Simulation summary

Sc5Pd4Ge6 (C2/m), neutral neon interstitial defect (Ne(i)), 30-atom cell, μi = μi(pure element) by MACE-MPA-0 (machine-learned potential) -> E_f 0.24 eV
Pd8InGa2 (Immm), Ni substituting for Pd (next to 2 Ga, 2 In and 7 Pd), 1 in 24 by r2SCAN meta-GGA -> energy of substitution 0.85 eV
Nb3W2Mo4 (P-3m1) by DFT (PBEsol) -> cell volume per atom 16.0 Å3/atom
Fe16Pt15Sb (I4/mmm) by DFT-LDA -> electronic DOS in a window of about ±0.4 eV centered on the Fermi energy 0.813 states/eV per atom, degree of spin polarisation around EF -45.43 %, largest on-site spin moment 2.918 μ_B
BaNiGe (P4/nmm) by BEEF-vdW -> electronic DOS in a window of about ±0.2 eV centered on the Fermi energy 0.730 states/eV per atom
Pd5AgZn4 (P4/mmm) by HSE06 hybrid DFT (remark: doubtful: it includes the strain energy of another functional's geometry) -> ΔHf -0.63 eV per atom
Ti3NbGe5Si3 (P2) by r2SCAN meta-GGA -> cell length a 4.933 angstrom, b lattice parameter 8.491 angstrom, unit-cell parameter c 5.008 angstrom
Pd2Bi (P-62m), silver substitutional on palladium (AgPd) (13-fold site), substitution level 1/18 by DFT (PBEsol) -> energy of substitution 0.56 eV
Ca5Mg4Al (P4/mmm), neutral calcium vacancy (VCa) (site 1 of 3), 40-atom cell, μi = μi(pure element) by r2SCAN+D3(BJ) (remark: doubtful) -> E_f 1.45 eV
Hf3Zr2C5 (I4/mmm), (110)-oriented surface, 9.3 Å thick by SevenNet-0 (machine-learned potential) -> surface formation energy 1.71 J m⁻²
NiYb (Pnma) by HISS+SOC -> theoretical electronic band gap 0.00 eV
CaCu4P2 (P42/mnm), (001) surface, 7.5 Å film by HSE06 hybrid DFT -> theoretical electronic band gap 0.00 eV